The (110) facet of L10 CoNi (5.1 Å film) was studied in WC (remark: doubtful: it includes the strain energy of another functional's geometry), where its E_surf equals 3.09 J/m2.

Within HSE12s, the (010) facet of C3 Si2 Ta1 [Cmc21] (8.5 Å film) (remark: doubtful: it includes the strain energy of another functional's geometry) is found to have an E_surf of 2.39 J/m2.

The (010) facet of Cd3 Se1 Te2 [Cc] (13.5 Å film) was studied in HSE, where its E_surf equals 0.27 J/m2.

Within MACE-MPA-0 (machine-learned potential), the (10-11) facet of C3 Hf4 [R-3m] (14.1 Å film) is found to have an E_surf of 2.93 J/m2.

The (10-11) facet of Ni3 Rh2 [R-3m] (8.9 Å film) was studied in HSE (remark: doubtful: it includes the strain energy of another functional's geometry), where its E_surf equals 2.04 J/m2.

The (100) facet of Pt1 Zn3 [I4/mmm] (5.7 Å film) was studied in HSE (remark: doubtful: it includes the strain energy of another functional's geometry), where its E_surf equals 1.23 J/m2.

Within MACE-MPA-0 (machine-learned potential), the (010) facet of Pd3 Pt4 [Immm] (3.9 Å film) is found to have an E_surf of 1.65 J/m2.

Within PET-OMat-S (machine-learned potential), the (110) facet of Al1 Co1 Ir1 Mg1 [F-43m] (16.8 Å film) is found to have an E_surf of 1.73 J/m2.

The (010) facet of As1 Fe1 Se1 [P21/c] (8.7 Å film) was studied in LDA (remark: doubtful: it includes the strain energy of another functional's geometry), where its E_surf equals 1.42 J/m2.

Within PBEsol+SOC, the (11-20) surface of LiUO3 [R3c] (8.1 Å film) (remark: doubtful) is found to have an E_surf of 1.05 J/m2.

Within GGA-PBEsol, the (111) facet of AuCu3-type TmIn3 (5.3 Å film) is found to have an E_surf of 0.78 J/m2.

Within r²SCAN+SOC, the (100) facet of Pd8 Rh1 [I4/mmm] (8.2 Å film) (remark: doubtful: it includes the strain energy of another functional's geometry) is found to have an E_surf of 1.85 J/m2.

The (010) facet of Co1 Ni2 Si5 V1 [Imm2] (3.8 Å film) was studied in TM (remark: doubtful: it includes the strain energy of another functional's geometry), where its E_surf equals 2.05 J/m2.

The (11-20) facet of Co1 Si1 V1 [R-3m] (3.7 Å film) was studied in r²SCAN+rVV10 (remark: doubtful: it includes the strain energy of another functional's geometry), where its E_surf equals 2.40 J/m2.

The (100) facet of N2 Sr1 Ti1 [P4/nmm] (17.3 Å film) was studied in r²SCAN+SOC, where its E_surf equals 1.36 J/m2.

Within LDA, the (110) facet of C5 Ta2 Zr4 [C2/m] (9.3 Å film) is found to have an E_surf of 3.15 J/m2.